Simulation summary

Ge1 O4 Sn1(110) slab (Cmmm, orthorhombic)
functional: HSE06, as a correction to r²SCAN+rVV10
remark: from the mean of two faces 0.4 eV apart; about 0.7 eV less on a face of like energy
ionisation energy by HSE06: 9.17 eV
electron affinity by HSE06 at the most stable face: 6.12 eV

Ca1 F6 Sn1(01-12) slab (R-3, rhombohedral), atoms: as cut
functional: HSE06, as a correction to r²SCAN+rVV10
ionisation energy by HSE06: 12.05 eV
electron affinity by HSE06: 3.93 eV

Ge1 O3 Ti1(0001) slab (R-3, rhombohedral), against: CdTe
functional: HSE06, as a correction to r²SCAN
ionisation energy by HSE06: 5.75 eV
electron affinity by HSE06: 3.70 eV

F5 Mo1 O1 Tl2(110) slab (I4mm, tetragonal)
functional: HSE06, as a correction to r²SCAN+rVV10
remark: from the mean of two faces 0.8 eV apart; the crystal distorts in a learned potential
ionisation energy by HSE06: 6.58 eV
electron affinity by HSE06: 3.48 eV